Simulation summary

Compound & Space group & Case & Method & Remark & Result \\
\hline
intermetallic MgPt2Al2 & P-3m1, No. 164 & - & HSE & - & D_calc 9.35 g/cm^3; energy above the lowest-energy combination of other phases 48 meV/atom \\
intermetallic CsZr8W60Bi8 & Cmmm, No. 65 & - & r2SCAN+rVV10 & the magnetic order is undecided & magnetic moment 0.04 μB/atom \\
intermetallic CsTi4W6In4 & P4/mmm, No. 123 & - & r2SCAN+rVV10 & - & magnetic moment 0.00 μB/atom \\
MAX-phase chromium aluminum carbide (10-12) surface & - & NSP calculation & GGA-PBEsol & - & specific surface energy 2.62 J/m² \\